Relaxed structures from a DFT study of the reaction O-W(NtBu)2(NMe2)* + H → O-W(NtBu)2(NMeCH2)* + H2 (hydrogen abstraction by a radical; following O-H* + W(NtBu)2(NMe2)2 → O-W(NtBu)2(NMe2)* + HNMe2; the grafted W is bonded to one O of the surface) on α-cristobalite SiO2(101) with 4.9 single silanols per nm²

They can include metastable forms, forms that only their symmetry keeps from distorting, and reference structures, such as a clean host or a free molecule. Many lattices were held, and may come from another functional. Learned potentials proposed many of the starting structures, and made any amorphous part.

A slab (10 C, 39 H, 3 N, 64 O, 32 Si and 1 W atoms), relaxed in r2SCAN+rVV10 with the first 40 atoms held:
149
Lattice="12.8567 0 0 -2.0524 12.6918 0 0 0 25" pbc="T T F"
H 7.08 2.814 6
H 3.353 5.987 6
H -0.375 9.16 6
H 8.755 12.333 6
H 1.73 0.184 6.474
H 10.859 3.357 6.474
H 7.132 6.53 6.474
H 3.405 9.703 6.474
O 5.86 1.102 7.332
O 2.133 4.275 7.332
O 11.262 7.448 7.332
O 7.535 10.621 7.332
Si 6.589 2.542 7.355
Si 2.862 5.715 7.355
Si -0.866 8.888 7.355
Si 8.264 12.061 7.355
Si 2.254 0.295 7.843
O 9.267 0.518 7.774
Si 11.383 3.467 7.843
O 5.539 3.691 7.774
Si 7.656 6.64 7.843
O 1.812 6.864 7.774
Si 3.929 9.813 7.843
O 10.941 10.037 7.774
O 0 2.816 7.898
O 9.129 5.989 7.898
O 5.402 9.162 7.898
O 1.675 12.335 7.898
Si 5.232 0.017 8.345
O 2.383 1.84 8.29
Si 1.505 3.19 8.345
O 11.512 5.013 8.29
Si 10.634 6.363 8.345
O 7.785 8.186 8.29
Si 6.907 9.536 8.345
O 4.058 11.358 8.29
O 7.806 2.577 8.414
O 4.078 5.75 8.414
O 0.351 8.923 8.414
O 9.481 12.096 8.414
Si 10.775 11.238 8.849
Si 9.108 1.72 8.854
O 10.409 2.678 8.865
Si 5.378 4.892 8.855
O 6.681 5.847 8.866
Si 1.651 8.065 8.853
O 2.955 9.019 8.867
O -0.774 12.188 8.868
O 5.244 0.66 9.831
O 1.525 3.839 9.817
O 10.671 7.001 9.825
O 6.938 10.169 9.826
O 10.518 10.661 10.335
O 8.943 1.151 10.358
O 5.188 4.323 10.358
O 1.456 7.489 10.352
O 0.12 2.121 11.226
O 9.213 5.314 11.213
O 5.496 8.483 11.232
O 1.763 11.651 11.19
Si 4.602 0.378 11.288
Si 0.872 3.558 11.258
Si 9.996 6.732 11.258
Si 6.275 9.906 11.268
O -0.172 4.743 11.606
O 8.968 7.929 11.596
O 5.252 11.103 11.609
O 3.586 1.572 11.689
Si 9.417 1.355 11.896
Si 5.665 4.517 11.895
Si 1.927 7.686 11.889
Si 11.049 10.828 11.853
O -0.338 10.177 11.972
O 7.143 3.913 12.131
O 3.404 7.083 12.129
O 10.893 0.754 12.158
O 9.525 2.919 12.289
O 5.778 6.08 12.293
O 2.034 9.247 12.292
Si 1.182 10.62 12.3
O -1.663 12.382 12.269
O 5.771 0.357 12.405
Si 12.452 1.094 12.376
O 2.041 3.601 12.366
Si 8.687 4.295 12.367
O 11.148 6.743 12.395
Si 4.949 7.462 12.373
O 7.44 9.919 12.392
Si -0.387 5.877 12.744
Si 8.752 9.047 12.749
O 8.358 0.569 12.827
Si 3.343 2.736 12.797
O 4.629 3.723 12.848
O 0.883 6.876 12.827
O 10.031 10.038 12.838
Si 5.065 12.224 12.768
O 1.301 11.365 13.714
O -0.135 1.782 13.832
O 8.906 5.018 13.818
O 5.137 8.174 13.831
H 0.797 1.797 14.114
O 2.917 2.149 14.241
H 9.812 4.972 14.161
O -0.725 5.164 14.172
H 8.683 7.383 14.241
H 6.046 8.228 14.159
O 8.428 8.313 14.168
H 4.665 10.6 14.246
O 4.947 11.523 14.226
H -0.361 4.281 14.313
H 3.487 1.548 14.8
H 6.66 1.325 15.052
H 5.532 2.693 15.145
H 2.85 7.989 15.113
W 1.369 11.62 15.605
C 6.138 1.999 15.732
H 1.247 7.737 15.834
H 10.623 10.816 15.795
N 4.261 0.461 15.984
H -0.813 9.774 15.973
C 2.313 7.837 16.052
H 0.029 0.535 16.232
N -0.448 11.837 16.24
H 6.886 2.582 16.277
H 4.61 9.326 16.353
N 2.072 10.21 16.368
C -1.308 10.666 16.365
H 2.666 6.904 16.502
H 1.626 1.208 16.628
C 5.276 1.201 16.717
C 0.972 0.347 16.759
H 4.612 12.243 16.837
C 2.564 9.015 17.002
H 3.897 2.839 17.088
C 4.063 9.151 17.283
H -1.573 10.484 17.416
C 6.153 0.239 17.515
C 4.54 2.162 17.658
H 4.445 8.233 17.738
H 0.746 0.232 17.829
H 4.255 9.985 17.961
H 6.902 0.794 18.087
H 0.726 8.713 18.116
H 5.259 2.762 18.223
H 3.491 12.347 18.21
C 1.797 8.812 18.312
H 3.919 1.604 18.364
H 2.143 7.906 18.818
H 1.949 9.665 18.979

A slab (10 C, 39 H, 3 N, 64 O, 32 Si and 1 W atoms), relaxed in r2SCAN+rVV10 with the first 40 atoms held:
149
Lattice="12.8567 0 0 -2.0524 12.6918 0 0 0 25" pbc="T T F"
H 7.08 2.814 6
H 3.353 5.987 6
H -0.375 9.16 6
H 8.755 12.333 6
H 1.73 0.184 6.474
H 10.859 3.357 6.474
H 7.132 6.53 6.474
H 3.405 9.703 6.474
O 5.86 1.102 7.332
O 2.133 4.275 7.332
O 11.262 7.448 7.332
O 7.535 10.621 7.332
Si 6.589 2.542 7.355
Si 2.862 5.715 7.355
Si -0.866 8.888 7.355
Si 8.264 12.061 7.355
Si 2.254 0.295 7.843
O 9.267 0.518 7.774
Si 11.383 3.467 7.843
O 5.539 3.691 7.774
Si 7.656 6.64 7.843
O 1.812 6.864 7.774
Si 3.929 9.813 7.843
O 10.941 10.037 7.774
O 0 2.816 7.898
O 9.129 5.989 7.898
O 5.402 9.162 7.898
O 1.675 12.335 7.898
Si 5.232 0.017 8.345
O 2.383 1.84 8.29
Si 1.505 3.19 8.345
O 11.512 5.013 8.29
Si 10.634 6.363 8.345
O 7.785 8.186 8.29
Si 6.907 9.536 8.345
O 4.058 11.358 8.29
O 7.806 2.577 8.414
O 4.078 5.75 8.414
O 0.351 8.923 8.414
O 9.481 12.096 8.414
Si 10.775 11.238 8.848
Si 9.109 1.72 8.853
O 10.409 2.678 8.865
Si 5.378 4.892 8.856
O 6.681 5.847 8.867
Si 1.651 8.065 8.853
O 2.955 9.019 8.867
O -0.774 12.188 8.868
O 5.244 0.657 9.832
O 1.527 3.839 9.816
O 10.672 7.002 9.824
O 6.935 10.171 9.826
O 10.519 10.663 10.336
O 8.942 1.15 10.357
O 5.186 4.322 10.358
O 1.458 7.491 10.353
O 0.127 2.114 11.221
O 9.214 5.313 11.211
O 5.505 8.478 11.234
O 1.77 11.643 11.194
Si 4.605 0.373 11.29
Si 0.876 3.553 11.257
Si 9.999 6.73 11.258
Si 6.278 9.905 11.27
O -0.172 4.733 11.609
O 8.973 7.927 11.6
O 5.252 11.098 11.617
O 3.586 1.563 11.692
Si 9.419 1.355 11.893
Si 5.667 4.511 11.894
Si 1.93 7.682 11.891
Si 11.052 10.827 11.853
O -0.336 10.175 11.97
O 7.146 3.907 12.127
O 3.409 7.081 12.127
O 10.895 0.753 12.151
O 9.528 2.919 12.288
O 5.781 6.073 12.293
O 2.033 9.241 12.303
Si 1.183 10.616 12.305
O -1.66 12.38 12.275
O 5.774 0.354 12.408
Si 12.454 1.093 12.373
O 2.046 3.596 12.364
Si 8.689 4.294 12.365
O 11.152 6.738 12.395
Si 4.955 7.457 12.373
O 7.446 9.921 12.39
Si -0.384 5.87 12.745
O 8.363 0.569 12.827
Si 3.346 2.73 12.798
O 4.634 3.713 12.848
O 0.888 6.866 12.826
Si 8.756 9.048 12.75
O 10.036 10.037 12.841
Si 5.069 12.225 12.773
O 1.297 11.363 13.719
O -0.138 1.787 13.828
O 8.907 5.019 13.815
O 5.141 8.164 13.833
H 0.794 1.803 14.11
H 6.052 8.245 14.15
O 2.917 2.145 14.242
H 9.812 4.974 14.16
O -0.722 5.16 14.174
H 8.679 7.387 14.242
O 8.428 8.317 14.17
O 4.961 11.535 14.236
H -0.369 4.271 14.308
H 4.613 10.637 14.273
H 3.48 1.542 14.803
H 6.642 1.315 15.097
H 2.852 7.998 15.063
H 5.514 2.684 15.189
W 1.352 11.602 15.612
C 6.114 1.985 15.778
H 1.26 7.714 15.795
H 10.614 10.748 15.848
N 4.236 0.444 16.002
C 2.327 7.824 16.005
H -0.808 9.728 16.037
H 0.004 0.488 16.203
H 6.857 2.564 16.333
H 4.611 9.326 16.307
N -0.464 11.799 16.256
H 2.696 6.887 16.434
N 2.064 10.189 16.361
C -1.31 10.621 16.413
H 1.592 1.177 16.614
C 0.941 0.313 16.748
C 5.243 1.182 16.749
H 4.585 12.229 16.876
C 2.573 8.988 16.971
H 3.858 2.816 17.116
C 4.074 9.136 17.239
H -1.565 10.46 17.47
C 6.115 0.218 17.552
C 4.496 2.137 17.689
H 4.468 8.216 17.678
H 0.7 0.214 17.816
H 4.265 9.963 17.925
H 6.855 0.773 18.136
H 0.753 8.651 18.103
H 3.446 12.32 18.235
H 5.209 2.734 18.265
C 1.825 8.757 18.288
H 3.869 1.573 18.385
H 2.186 7.847 18.774
H 1.979 9.6 18.966

A slab (10 C, 39 H, 3 N, 64 O, 32 Si and 1 W atoms), relaxed in r2SCAN+rVV10 with the first 40 atoms held:
149
Lattice="12.8567 0 0 -2.0524 12.6918 0 0 0 25" pbc="T T F"
H 7.08 2.814 6
H 3.353 5.987 6
H -0.375 9.16 6
H 8.755 12.333 6
H 1.73 0.184 6.474
H 10.859 3.357 6.474
H 7.132 6.53 6.474
H 3.405 9.703 6.474
O 5.86 1.102 7.332
O 2.133 4.275 7.332
O 11.262 7.448 7.332
O 7.535 10.621 7.332
Si 6.589 2.542 7.355
Si 2.862 5.715 7.355
Si -0.866 8.888 7.355
Si 8.264 12.061 7.355
Si 2.254 0.295 7.843
O 9.267 0.518 7.774
Si 11.383 3.467 7.843
O 5.539 3.691 7.774
Si 7.656 6.64 7.843
O 1.812 6.864 7.774
Si 3.929 9.813 7.843
O 10.941 10.037 7.774
O 0 2.816 7.898
O 9.129 5.989 7.898
O 5.402 9.162 7.898
O 1.675 12.335 7.898
Si 5.232 0.017 8.345
O 2.383 1.84 8.29
Si 1.505 3.19 8.345
O 11.512 5.013 8.29
Si 10.634 6.363 8.345
O 7.785 8.186 8.29
Si 6.907 9.536 8.345
O 4.058 11.358 8.29
O 7.806 2.577 8.414
O 4.078 5.75 8.414
O 0.351 8.923 8.414
O 9.481 12.096 8.414
Si 10.775 11.238 8.847
Si 9.108 1.721 8.852
O 10.409 2.678 8.864
Si 5.379 4.891 8.851
O 6.68 5.848 8.866
Si 1.649 8.065 8.854
O 2.954 9.018 8.867
O -0.773 12.187 8.868
O 5.265 0.657 9.828
O 1.54 3.83 9.824
O 10.677 7.009 9.821
O 6.907 10.157 9.839
O 5.193 4.294 10.341
O 1.445 7.485 10.349
O 10.513 10.662 10.331
O 8.945 1.153 10.355
O 0.126 2.117 11.222
O 9.212 5.329 11.199
O 1.799 11.646 11.207
Si 4.618 0.382 11.279
Si 0.883 3.549 11.264
Si 10.002 6.742 11.254
O 5.484 8.527 11.326
Si 6.284 9.936 11.312
O 3.579 1.572 11.635
O -0.154 4.737 11.614
O 8.981 7.938 11.601
O 5.303 11.159 11.685
Si 11.067 10.825 11.84
Si 9.432 1.374 11.885
Si 5.684 4.508 11.869
Si 1.933 7.67 11.883
O -0.318 10.175 11.924
O 10.9 0.748 12.14
O 7.16 3.9 12.112
O 3.401 7.04 12.095
O 5.789 6.073 12.234
O 9.567 2.943 12.257
Si 8.701 4.301 12.349
O 2.043 9.229 12.292
Si 1.194 10.604 12.293
O -1.643 12.381 12.258
O 5.767 0.415 12.414
Si 12.458 1.083 12.364
O 2.041 3.573 12.394
O 11.157 6.736 12.389
Si 4.935 7.437 12.397
O 7.475 9.932 12.41
Si -0.38 5.873 12.747
O 8.369 0.635 12.84
Si 3.369 2.722 12.757
O 4.647 3.71 12.827
O 0.889 6.873 12.836
Si 8.783 9.052 12.763
O 10.066 10.038 12.838
Si 5.065 12.295 12.82
O 1.274 11.326 13.725
O -0.138 1.768 13.826
O 8.906 5.017 13.805
O 5.051 8.005 13.911
H 0.782 1.728 14.132
O 3.015 2.071 14.21
H 9.81 4.982 14.152
O -0.717 5.161 14.176
H 8.658 7.371 14.226
O 8.505 8.324 14.19
H 5.896 8.377 14.191
H -0.378 4.266 14.305
O 4.89 11.621 14.272
H 3.621 1.415 14.587
H 4.172 11.972 14.853
H 5.476 2.443 15.19
H 10.521 12.024 15.168
H 6.958 1.478 15.347
W 1.542 11.359 15.615
H 1.56 7.672 15.83
H 10.613 10.375 15.807
C 6.152 1.964 15.903
H 3.872 8.413 16.018
N 2.812 12.576 15.983
H 0.241 8.814 16.135
C 10.491 11.426 16.081
N 2.183 9.641 16.214
C 1.254 8.536 16.432
H 4.23 10.107 16.379
N 0.009 11.652 16.405
H 0.714 1.27 16.486
H 6.595 2.753 16.517
H 9.508 11.552 16.543
C 3.546 9.286 16.591
C 5.416 0.959 16.797
H 3.571 2.103 16.898
C -1.261 11.868 17.047
H 5.159 12.502 17.214
C 0.629 0.66 17.388
H 1.242 8.237 17.489
C 4.302 1.656 17.577
H 3.589 9.044 17.662
C 6.416 0.316 17.767
H 12.501 0.838 17.831
H 1.394 0.981 18.097
H -1.201 9.962 18.088
H 3.782 0.935 18.213
H 4.718 2.446 18.208
C -1.303 11.024 18.326
H 6.869 1.081 18.404
H 3.858 12.276 18.402
H 10.603 11.173 18.846
H -0.488 11.309 18.997

A slab (10 C, 39 H, 3 N, 64 O, 32 Si and 1 W atoms), relaxed in r2SCAN+rVV10 with the first 40 atoms held:
149
Lattice="12.8567 0 0 -2.0524 12.6918 0 0 0 25" pbc="T T F"
H 7.08 2.814 6
H 3.353 5.987 6
H -0.375 9.16 6
H 8.755 12.333 6
H 1.73 0.184 6.474
H 10.859 3.357 6.474
H 7.132 6.53 6.474
H 3.405 9.703 6.474
O 5.86 1.102 7.332
O 2.133 4.275 7.332
O 11.262 7.448 7.332
O 7.535 10.621 7.332
Si 6.589 2.542 7.355
Si 2.862 5.715 7.355
Si -0.866 8.888 7.355
Si 8.264 12.061 7.355
Si 2.254 0.294 7.843
O 9.266 0.518 7.774
Si 11.383 3.467 7.843
O 5.539 3.691 7.774
Si 7.656 6.64 7.843
O 1.812 6.864 7.774
Si 3.929 9.813 7.843
O 10.942 10.037 7.774
O 0 2.816 7.898
O 9.129 5.989 7.898
O 5.402 9.162 7.898
O 1.675 12.335 7.898
Si 5.232 0.017 8.345
O 2.383 1.84 8.29
Si 1.505 3.19 8.345
O 11.512 5.013 8.29
Si 10.634 6.363 8.345
O 7.785 8.186 8.29
Si 6.907 9.536 8.345
O 4.058 11.358 8.29
O 7.806 2.577 8.414
O 4.078 5.75 8.414
O 0.351 8.923 8.414
O 9.48 12.096 8.414
Si 10.775 11.238 8.849
Si 9.109 1.72 8.854
O 10.409 2.678 8.865
Si 5.378 4.892 8.856
O 6.681 5.847 8.866
Si 1.651 8.065 8.853
O 2.955 9.019 8.867
O -0.774 12.188 8.869
O 5.246 0.66 9.831
O 1.526 3.841 9.816
O 10.672 7.003 9.824
O 6.933 10.168 9.828
O 10.522 10.661 10.336
O 8.946 1.151 10.358
O 5.188 4.32 10.357
O 1.454 7.489 10.351
O 0.122 2.124 11.226
O 9.212 5.319 11.212
O 5.497 8.485 11.244
O 1.766 11.649 11.188
Si 4.603 0.377 11.288
Si 0.874 3.561 11.257
Si 9.997 6.735 11.257
Si 6.276 9.908 11.274
O -0.17 4.746 11.607
O 8.972 7.934 11.596
O 5.255 11.107 11.619
O 3.585 1.569 11.688
Si 9.422 1.359 11.894
Si 5.668 4.514 11.894
Si 1.928 7.683 11.888
Si 11.053 10.83 11.853
O -0.334 10.178 11.977
O 7.146 3.91 12.129
O 3.403 7.074 12.123
O 10.896 0.755 12.158
O 9.532 2.925 12.283
O 5.78 6.077 12.29
O 2.039 9.244 12.29
Si 1.187 10.618 12.3
O -1.657 12.385 12.267
O 5.77 0.357 12.407
Si 12.456 1.096 12.376
O 2.045 3.604 12.363
Si 8.689 4.297 12.365
O 11.148 6.744 12.396
Si 4.947 7.457 12.377
O 7.444 9.922 12.394
Si -0.386 5.879 12.745
O 8.362 0.58 12.828
Si 3.344 2.735 12.794
O 4.634 3.717 12.848
O 0.883 6.879 12.829
Si 8.756 9.051 12.75
O 10.035 10.043 12.84
Si 5.069 12.235 12.774
O 1.315 11.361 13.714
O -0.13 1.782 13.833
O 8.907 5.017 13.818
O 5.119 8.152 13.842
H 0.802 1.799 14.112
O 2.913 2.15 14.238
H 9.813 4.972 14.159
O -0.725 5.166 14.173
H 8.684 7.384 14.238
H 6.026 8.243 14.167
O 8.44 8.317 14.17
O 4.971 11.553 14.242
H -0.357 4.285 14.317
H 4.563 10.681 14.299
H 3.477 1.547 14.799
H 6.662 1.316 15.129
H 2.86 7.974 15.141
H 5.529 2.684 15.167
W 1.359 11.615 15.606
C 6.117 1.999 15.783
H 10.616 10.788 15.781
H 1.255 7.731 15.861
H -0.811 9.756 15.942
N 4.234 0.461 15.996
C 2.321 7.835 16.08
H 0.007 0.507 16.233
N -0.461 11.818 16.233
H 6.846 2.59 16.345
C -1.312 10.639 16.347
H 4.614 9.327 16.358
N 2.072 10.211 16.372
H 2.673 6.907 16.542
H 1.599 1.186 16.642
C 5.225 1.213 16.749
C 0.949 0.319 16.762
H 4.565 12.265 16.938
C 2.569 9.023 17.016
H 3.828 2.85 17.054
C 4.068 9.168 17.291
H -1.572 10.443 17.396
C 6.077 0.264 17.589
C 4.456 2.185 17.653
H 0.72 0.191 17.83
H 4.453 8.258 17.76
H 4.26 10.013 17.955
H 0.738 8.735 18.144
H 6.802 0.829 18.183
H 5.155 2.796 18.231
H 3.817 1.634 18.349
C 1.81 8.834 18.333
H 3.393 12.374 18.266
H 2.157 7.932 18.845
H 1.969 9.692 18.991

A slab (10 C, 39 H, 3 N, 64 O, 32 Si and 1 W atoms), relaxed in r2SCAN+rVV10 with the first 40 atoms held:
149
Lattice="12.8567 0 0 -2.0524 12.6918 0 0 0 27.5" pbc="T T F"
H 7.08 2.814 6
H 3.353 5.987 6
H -0.375 9.16 6
H 8.755 12.333 6
H 1.73 0.184 6.474
H 10.859 3.357 6.474
H 7.132 6.53 6.474
H 3.405 9.703 6.474
O 5.86 1.102 7.332
O 2.133 4.275 7.332
O 11.262 7.448 7.332
O 7.535 10.621 7.332
Si 6.589 2.542 7.355
Si 2.862 5.715 7.355
Si -0.866 8.888 7.355
Si 8.264 12.061 7.355
Si 2.254 0.295 7.843
O 9.267 0.518 7.773
Si 11.383 3.467 7.843
O 5.539 3.691 7.773
Si 7.656 6.64 7.843
O 1.812 6.864 7.773
Si 3.929 9.813 7.843
O 10.941 10.037 7.773
O 0 2.816 7.898
O 9.129 5.989 7.898
O 5.402 9.162 7.898
O 1.675 12.335 7.898
Si 5.232 0.017 8.345
O 2.383 1.84 8.29
Si 1.505 3.19 8.345
O 11.512 5.013 8.29
Si 10.634 6.363 8.345
O 7.785 8.186 8.29
Si 6.907 9.536 8.345
O 4.058 11.358 8.29
O 7.806 2.577 8.414
O 4.078 5.75 8.414
O 0.351 8.923 8.414
O 9.481 12.096 8.414
Si 10.775 11.238 8.848
Si 9.109 1.72 8.854
O 10.408 2.678 8.865
Si 5.378 4.892 8.855
O 6.681 5.847 8.866
Si 1.651 8.065 8.853
O 2.955 9.019 8.867
O -0.774 12.188 8.869
O 5.245 0.659 9.831
O 1.525 3.835 9.819
O 10.672 7.001 9.825
O 6.938 10.17 9.826
O 10.519 10.658 10.334
O 8.945 1.15 10.358
O 5.186 4.32 10.356
O 1.455 7.489 10.351
O 0.123 2.118 11.235
O 9.22 5.309 11.214
O 5.502 8.479 11.231
O 1.766 11.647 11.189
Si 4.604 0.375 11.289
Si 0.876 3.554 11.263
Si 10 6.729 11.259
Si 6.279 9.903 11.27
O -0.168 4.739 11.614
O 8.97 7.922 11.601
O 5.254 11.098 11.614
O 3.587 1.566 11.692
Si 9.42 1.352 11.896
Si 5.668 4.512 11.892
Si 1.931 7.683 11.888
Si 11.053 10.823 11.851
O -0.334 10.172 11.969
O 7.147 3.908 12.123
O 3.407 7.077 12.121
O 10.895 0.749 12.159
O 9.529 2.916 12.29
O 5.782 6.075 12.29
O 2.04 9.243 12.294
Si 1.185 10.616 12.299
O -1.659 12.376 12.269
O 5.772 0.353 12.405
Si 12.455 1.087 12.381
O 2.046 3.598 12.37
Si 8.69 4.291 12.366
O 11.153 6.741 12.396
Si 4.952 7.457 12.369
O 7.445 9.916 12.392
Si -0.382 5.876 12.748
O 8.361 0.568 12.827
Si 3.348 2.732 12.8
O 4.636 3.717 12.849
O 0.888 6.875 12.829
Si 8.756 9.043 12.751
O 10.037 10.032 12.839
Si 5.067 12.223 12.771
O 1.303 11.359 13.714
O -0.134 1.767 13.841
O 8.903 5.014 13.818
O 5.135 8.163 13.829
H 0.798 1.786 14.121
O 2.925 2.146 14.246
H 9.807 4.968 14.163
O -0.72 5.171 14.18
H 8.681 7.382 14.243
H 6.044 8.228 14.157
O 8.434 8.313 14.173
O 4.956 11.529 14.231
H -0.349 4.292 14.33
H 4.636 10.619 14.262
H 3.493 1.542 14.801
H 6.687 1.309 15.082
H 5.554 2.675 15.145
H 2.878 7.962 15.11
W 1.394 11.603 15.605
C 6.152 1.987 15.748
H 10.659 10.766 15.809
H 1.287 7.724 15.864
N 4.268 0.453 15.985
H -0.767 9.734 15.962
C 2.358 7.824 16.061
H 0.051 0.485 16.261
H 6.89 2.576 16.3
H 4.665 9.319 16.299
N -0.418 11.796 16.258
N 2.126 10.201 16.356
C -1.267 10.616 16.371
H 2.716 6.895 16.515
H 1.643 1.162 16.674
C 5.276 1.197 16.725
C 0.993 0.295 16.791
H 4.611 12.241 16.876
C 2.631 9.012 16.991
H 3.892 2.838 17.066
C 4.136 9.15 17.24
H -1.523 10.416 17.421
C 6.142 0.24 17.542
C 4.528 2.165 17.649
H 4.527 8.234 17.692
H 0.762 0.165 17.858
H 4.341 9.987 17.91
H 6.883 0.8 18.12
H 0.82 8.721 18.149
H 5.24 2.769 18.219
H 3.47 12.352 18.232
C 1.894 8.824 18.321
H 3.898 1.612 18.351
H 2.252 7.923 18.829
H 2.06 9.684 18.975

A slab (10 C, 40 H, 3 N, 64 O, 32 Si and 1 W atoms, net moment 1 μB), relaxed in r2SCAN+rVV10 with the first 40 atoms held:
150
Lattice="12.8567 0 0 -2.0524 12.6918 0 0 0 27.5" pbc="T T F"
H 7.08 2.814 6
H 3.353 5.987 6
H -0.375 9.16 6
H 8.755 12.333 6
H 1.73 0.184 6.474
H 10.859 3.357 6.474
H 7.132 6.53 6.474
H 3.405 9.703 6.474
O 5.86 1.102 7.332
O 2.133 4.275 7.332
O 11.262 7.448 7.332
O 7.535 10.621 7.332
Si 6.589 2.542 7.355
Si 2.862 5.715 7.355
Si -0.866 8.888 7.355
Si 8.264 12.061 7.355
Si 2.254 0.294 7.843
O 9.266 0.518 7.774
Si 11.383 3.467 7.843
O 5.539 3.691 7.774
Si 7.656 6.64 7.843
O 1.812 6.864 7.774
Si 3.929 9.813 7.843
O 10.942 10.037 7.774
O 0 2.816 7.898
O 9.129 5.989 7.898
O 5.402 9.162 7.898
O 1.675 12.335 7.898
Si 5.232 0.017 8.345
O 2.383 1.84 8.29
Si 1.505 3.19 8.345
O 11.512 5.013 8.29
Si 10.634 6.363 8.345
O 7.785 8.186 8.29
Si 6.907 9.536 8.345
O 4.058 11.358 8.29
O 7.806 2.577 8.414
O 4.078 5.75 8.414
O 0.351 8.923 8.414
O 9.48 12.096 8.414
Si 10.774 11.238 8.849
Si 9.109 1.72 8.854
O 10.409 2.678 8.866
Si 5.378 4.892 8.856
O 6.681 5.847 8.866
Si 1.651 8.066 8.854
O 2.955 9.019 8.867
O -0.774 12.187 8.868
O 5.246 0.658 9.832
O 1.525 3.839 9.817
O 10.672 7.003 9.824
O 6.94 10.172 9.825
O 10.515 10.659 10.334
O 8.942 1.15 10.357
O 5.188 4.324 10.358
O 1.456 7.494 10.354
O 0.126 2.12 11.23
O 9.222 5.312 11.215
O 5.504 8.483 11.232
O 1.767 11.65 11.195
Si 4.606 0.378 11.29
Si 0.877 3.557 11.261
Si 10.001 6.732 11.259
Si 6.28 9.907 11.268
O -0.167 4.741 11.613
O 8.972 7.926 11.6
O 5.255 11.102 11.611
O 3.591 1.572 11.69
Si 11.051 10.824 11.849
Si 9.42 1.352 11.894
Si 5.671 4.518 11.894
Si 1.931 7.688 11.891
O -0.336 10.172 11.961
O 7.149 3.914 12.125
O 3.409 7.086 12.123
O 10.896 0.749 12.151
O 9.53 2.917 12.287
O 5.783 6.081 12.292
O 2.036 9.248 12.301
Si 1.179 10.619 12.302
O -1.658 12.379 12.265
O 5.774 0.356 12.407
Si 12.455 1.089 12.376
O 2.049 3.602 12.366
Si 8.693 4.293 12.367
O 11.155 6.746 12.394
Si 4.954 7.463 12.372
O 7.447 9.922 12.39
Si -0.381 5.878 12.748
O 8.363 0.568 12.828
Si 3.35 2.737 12.798
O 4.638 3.722 12.85
O 0.89 6.875 12.83
Si 8.756 9.047 12.751
O 10.037 10.035 12.84
Si 5.068 12.224 12.77
O 1.28 11.365 13.717
O -0.137 1.77 13.836
O 8.911 5.013 13.82
O 5.137 8.173 13.831
H 0.792 1.785 14.122
O 2.928 2.15 14.242
H 9.815 4.965 14.164
O -0.724 5.175 14.18
H 6.045 8.229 14.162
O 8.425 8.317 14.17
H 4.666 10.601 14.248
O 4.952 11.523 14.227
H -0.346 4.302 14.339
H 8.687 7.391 14.252
H 3.5 1.552 14.8
H 6.715 1.269 15.112
H 5.59 2.643 15.126
H 2.826 8.006 15.08
W 1.353 11.628 15.606
C 6.171 1.963 15.754
H 1.221 7.737 15.79
H 10.586 10.877 15.905
N 4.265 0.457 15.982
C 2.286 7.84 16.014
H -0.856 9.819 16.041
H 0.012 0.567 16.338
H 6.901 2.558 16.311
H 4.573 9.335 16.341
N -0.457 11.881 16.264
N 2.028 10.206 16.369
C -1.325 10.722 16.439
H 2.641 6.902 16.453
H 1.638 1.259 16.618
C 5.27 1.196 16.728
C 0.998 0.394 16.786
H 4.577 12.22 16.916
H 3.908 2.862 17.032
C 2.527 9.004 16.982
C 4.025 9.147 17.267
H -1.548 10.565 17.504
C 6.111 0.236 17.566
C 4.522 2.183 17.631
H 4.411 8.225 17.712
H 0.838 0.289 17.899
H 4.21 9.972 17.956
H 6.854 0.791 18.147
H 0.694 8.659 18.093
H 5.235 2.779 18.208
H 3.87 1.647 18.327
C 1.763 8.774 18.29
H 3.421 12.367 18.256
H 2.124 7.867 18.784
H 1.901 9.62 18.968
H -1.341 12.66 19.378
